At the DFT-PBEsol level, Mg3Pt6CoNi2 (C2/m) shows an E_form of -0.42 eV atom⁻¹.
According to DFT-r2SCAN, AuNi2Sn (#123) has an E_form of -0.04 eV atom⁻¹.
According to DFT-HSE06, Ba2CrTaSO5 (#107) (remark: not the ground state) has an E_form of -2.57 eV atom⁻¹.
At the PET-OMat-S+D3(BJ) (machine-learned potential) level, AlScIn2N4 (#166) shows an E_form of -0.72 eV atom⁻¹.
At the DFT-r2SCAN level, KAgSO4 (#82) shows an E_form of -1.49 eV atom⁻¹.
At the PET-OMAD-S (machine-learned potential) level, Zr3Mo3C4 (#5) shows an E_form of -0.45 eV atom⁻¹.
At the MACE-MPA-0 (machine-learned potential) level, Ca3CdO4 (#65) shows an E_form of -2.63 eV atom⁻¹.
According to DFT-r2SCAN, Pt3P2 (P-4m2) has an E_form of -0.28 eV atom⁻¹.
At the DFT (LDA) level, Sn5S2Se3 (#71) (remark: doubtful: it includes the strain energy of another functional's geometry) shows an E_form of -0.47 eV atom⁻¹.
According to PET-MAD-S 1.6 (machine-learned potential), Ba4Se3Te (#139) has an E_form of -2.34 eV atom⁻¹.
At the r2SCAN+D3(BJ) level, InAl2Se3 (#12) shows an E_form of -0.74 eV atom⁻¹.
According to OFR2, TaMo2Pt (Ama2) (remark: doubtful: it includes the strain energy of another functional's geometry) has an E_form of -0.24 eV atom⁻¹.
According to PET-OMAD-S (machine-learned potential), LaAg2ZnIn (Cmcm) (remark: doubtful: it relaxed to a cell whose proportions differ from the given one's by over 8%) has an E_form of -0.26 eV atom⁻¹.
At the DFT-HSE06 level, ScPdAg4 (#216) shows an E_form of -0.13 eV atom⁻¹.
At the BLYP level, Co2AgSn4 (#166) shows an E_form of 0.20 eV atom⁻¹.
At the optB86b-vdW level, Ba4InGa5Si2 (#44) (remark: doubtful: it includes the strain energy of another functional's geometry) shows an E_form of -0.48 eV atom⁻¹.
At the DFT-PBEsol level, CdAl2Te2Se2 (#5) shows an E_form of -0.58 eV atom⁻¹.
At the DFT-HSE06 level, MgHg4S5 (#160) shows an E_form of -0.51 eV atom⁻¹.
At the DFT-r2SCAN level, Al4As3Sb (#38) shows an E_form of -0.50 eV atom⁻¹.
Experiment gives BaO2 (I4/mmm) a formation enthalpy of -629.7 kJ/mol (298 K). According to DFT (LDA), BaO2 (#71) has an E_form of -2.24 eV atom⁻¹.
According to MACE-MPA-0 (machine-learned potential), BaSnO3 (#167) has an E_form of -2.33 eV atom⁻¹.
At the LAK level, Hf2CO (I41/amd) shows an E_form of -1.84 eV atom⁻¹.
At the SCAN level, V2H (#21) shows an E_form of -0.20 eV atom⁻¹.
At the DFT-PBEsol level, GePb9 (#160) shows an E_form of 0.32 eV atom⁻¹.
According to r2SCAN+SOC, TiNbCSi (#25) (remark: doubtful: it includes the strain energy of another functional's geometry) has an E_form of -0.34 eV atom⁻¹.
According to DFT-HSE06, Ag3InCu2Sn2 (#38) (remark: doubtful: it relaxed to a cell whose proportions differ from the given one's by over 8%) has an E_form of 0.06 eV atom⁻¹.
According to DFT-PBEsol, W4GaGeC2 (#187) has an E_form of 0.05 eV atom⁻¹.
According to DFT-r2SCAN, LaLuScCd3 (#139) has an E_form of -0.33 eV atom⁻¹.
At the DFT-r2SCAN level, TaHfMo2P4 (#38) shows an E_form of -0.90 eV atom⁻¹.
At the r2SCAN+SOC level, La2Ag3Zn (#8) shows an E_form of -0.33 eV atom⁻¹.
At the AM05 level, NaAg3HfS4 (P-43m) (remark: doubtful: it includes the strain energy of another functional's geometry) shows an E_form of -0.73 eV atom⁻¹.
According to DFT-r2SCAN, Mg2PAs3 (#36) has an E_form of -0.34 eV atom⁻¹.